Computed values

1. CuZn2Al (space group Pmmn): SG4 electronic DOS in a window of about ±0.2 eV centered on the Fermi energy 0.202 states/eV per atom
2. MgY3N (space group Pm-3m): HSE06 electronic DOS in a window of about ±0.2 eV centered on the Fermi energy 0.844 states/eV per atom
3. Yb2ScInO (space group P4/mmm): r²SCAN electronic DOS in a window of about ±0.2 eV centered on the Fermi energy 0.164 states/eV per atom
4. MgTaRu2 (space group Fm-3m): PBEsol electronic DOS in a window of about ±0.2 eV centered on the Fermi energy 0.743 states/eV per atom, ⟨v_F⟩ 4.130 10⁵ m/s, direction-averaged ω_p 5.005 eV, (ρλ)_avg over directions 9.102 10⁻¹⁶ Ω m²